| compound | space group | system | theory | remark | result |
|---|---|---|---|---|---|
| HfVMo2N4 | P3m1 | - | SevenNet-0 (machine-learned potential) | - | atomic volume 10.3 Å3/atom |
| C11H6ClO3P | P-1 | at 3 GPa | r²SCAN+D3(BJ) | - | lowest Γ-point phonon frequency excluding acoustic modes (imaginary reported as negative) 52.99 cm⁻¹ |
| ordered MgSe0.125Te0.875 | Fmm2, no. 42 | -0.75% equibiaxial strain in (100) | r2SCAN | - | atomic volume 32.4 Å3/atom |
| Co7Ge | Fm-3m, no. 225 | - | SevenNet-l3i5 (machine-learned potential) | - | formation enthalpy -0.03 eV/atom |
| TaNbV2C3 | R3m | - | HSE06 | - | atomic volume 10.9 Å3/atom |
| indium arsenide | P6_3/mmc, no. 194 | - | BLYP | - | D(E) averaged from about 0.2 eV below to about 0.2 eV above EF 0.548 states/eV per atom; mean carrier speed at the Fermi energy 6.374 10⁵ m/s |
| Ce2N2Cl5 | Cmmm, no. 65 | external pressure of 2 GPa | optB88-vdW | doubtful: the run may have ended in a false, metastable or unconverged electronic or spin state | atomic volume 25.6 Å3/atom |
| SnGe4S5 | Immm | on the lattice of SnGe4Se5 | HSE06 | - | calculated band gap 0.36 eV |
| SnCdTe2 | P4/mmm, no. 123 | - | PBEsol | - | incompressibility 52 GPa |
| ordered Nb2W2.5Mo0.5 | P4/mmm, no. 123 | uniaxially strained by -1.6% along [100] | r2SCAN | - | c 16.17 Å; calculated density 13.95 g cm⁻³; mean nearest-neighbour (NN) spacing 2.770 Å; shortest W–neighbor distance in the first coordination shell 2.745 Å; maximum first-shell bond length around tungsten 3.262 Å; average strain perpendicular to the loading direction 0.452 % |
| Sr6AgPt | P-3 | - | PET-OMat-S (machine-learned potential) | - | incompressibility 17 GPa |
| CdPb2S3 | I4/mmm, no. 139 | +1.5% equibiaxial strain in (110) | r2SCAN | - | calculated band gap 0.59 eV |